* (10-10) hexagonal CdSe surface, 14.8 Å thin film: DFT (LDA) γ_surf 0.39 J/m2
* NaMnH4 [Cmmm], (010) surface, 10.2 Å film: DFT-PBE (remark: doubtful: it includes the strain energy of another functional's geometry) γ_surf 0.06 J/m2